DFT results

Q: What does a mean-field microkinetic model on optB88-vdW//rev-vdW-DF2 (worse than guessing on published processes) give for thermal ALD of RuAl on Al-terminated RuAl(100) from Ru(C6H6)(chd), then Al(CH3)3, then H2 (doses: 10 Pa for 2 s then 100 Pa for 10 s then 100 Pa for 10 s, with 5 s purges, chd: 1,3-cyclohexadiene) (remark: this model missed its lab check; growth from the precursor alone may be false; the model has no sink for the precursor's carbon, so any that stays limits growth; no growth of RuAl, with solid C favoured; that may be false, as this functional puts deposition too far uphill)?
A: The net per-cycle Al growth at 100 °C is 0.00 atoms/nm² and the net per-cycle Ru growth at 100 °C is 0.00 atoms/nm².

Task: estimate the a mean-field microkinetic model on r²SCAN+rVV10//rev-vdW-DF2 (worse than guessing on published processes) result for thermal ALD of TiAl on Al-terminated γ-TiAl(110) from Ti(CH3)Cl3, then Al(N(CH3)2)3, then H2 (doses: 10 Pa for 2 s then 100 Pa for 10 s then 100 Pa for 10 s, with 5 s purges) (remark: this model missed its lab check; growth from the precursor alone may be false; the model has no sink for the precursor's carbon, so any that stays limits growth; saturation is unsure, as dense layers rebuild the surface; the slab's lower magnetic state isn't used; no growth of TiAl, with solid TiC favoured; that may be false, as this functional puts deposition too far uphill; the precursor alone deposits more if its residues can form a compound; not yet steady).
Answer: net per-cycle Al growth at 300 °C 0.038 atoms/nm², net per-cycle Ti growth at 300 °C 0.11 atoms/nm², net per-cycle Al growth at 400 °C 0.00 atoms/nm² and net per-cycle Ti growth at 400 °C 0.0097 atoms/nm²